Calculated properties

La2Bi2O4TeSe (Pm); SevenNet-0 (machine-learned potential); bulk modulus K 58 GPa
La6CuSe5 (C2/m); DFT (PBEsol); bulk modulus K 73 GPa
VCo2Ge (I4/mmm); DFT (r2SCAN); bulk modulus K 220 GPa
Zn3SSeTe (Imm2); PET-OMAD-S (machine-learned potential); bulk modulus K 60 GPa
MgY2Zn3Cd (Cm); PET-MAD-S 1.6 (machine-learned potential); bulk modulus K 61 GPa
TiPtCuAl (F-43m); PET-OMat-S (machine-learned potential); bulk modulus K 160 GPa
Na2ReI6 (P-31m); rVV10 (remark: not the ground state); bulk modulus K 12 GPa
V3Rh2Pt3 (Pm); MACE-MPA-0 (machine-learned potential); bulk modulus K 222 GPa
CoAu5 (P4/mmm); DFT (r2SCAN); bulk modulus K 152 GPa
Ir3Fe3Ni (Cmcm); PET-OMat-S (machine-learned potential) (remark: not the ground state); bulk modulus K 145 GPa
CaO2 (Immm); hybrid DFT (HSE06); bulk modulus K 98 GPa
Ta4Ru2NiPdSn4 (I-4); hybrid DFT (HSE06); bulk modulus K 177 GPa
Li3Ag6Au2 (C2/m); PET-OMAD-S (machine-learned potential); bulk modulus K 85 GPa
Sc3Ru2Ir (P-3m1); DFT (PBEsol); bulk modulus K 167 GPa
LaAuIn (Pnma); PET-OMAD-S (machine-learned potential); bulk modulus K 75 GPa
Ta5NbW6 (Immm); PET-MAD-S 1.6 (machine-learned potential); bulk modulus K 180 GPa
Ta4Nb3W3 (Amm2); PET-MAD-S 1.6 (machine-learned potential); bulk modulus K 150 GPa
AgAl8 (I4/mmm); PET-OMAD-S (machine-learned potential); bulk modulus K 83 GPa
CaNi4Ga6 (P-6m2); DFT (r2SCAN); bulk modulus K 118 GPa
Co2Pt3Cu3 (R3m); MACE-MPA-0 (machine-learned potential); bulk modulus K 188 GPa
TaNb2CrN2 (P4/nmm); MACE-MPA-0 (machine-learned potential); bulk modulus K 290 GPa
AgSbO2 (P2_1/m); DFT (PBEsol); bulk modulus K 27 GPa
Hf2BiSb5 (Cm); DFT (r2SCAN); bulk modulus K 75 GPa
V3Ru5 (Pbam); MACE-MPA-0 (machine-learned potential); bulk modulus K 257 GPa
Y4HfZrC6 (C2/m); PET-MAD-S 1.6 (machine-learned potential); bulk modulus K 135 GPa
BeHgZn3Te5 (Imm2); DFT (PBEsol); bulk modulus K 50 GPa
Au5Cu4 (I4/mmm); DFT (PBEsol); bulk modulus K 171 GPa
BaSrSi (F-43m); MACE-MPA-0+D3(BJ) (machine-learned potential); bulk modulus K 31 GPa
L12 MnNi3 (Pm-3m); DFT (PBEsol); bulk modulus K 202 GPa
ZrIr2Si (Cmcm); PET-MAD-S 1.6 (machine-learned potential); bulk modulus K 217 GPa
Be3ZnTeS3 (R3m); DFT (r2SCAN); bulk modulus K 81 GPa
HfZrCl4Br4 (P2); r²SCAN+D3(BJ); bulk modulus K 12 GPa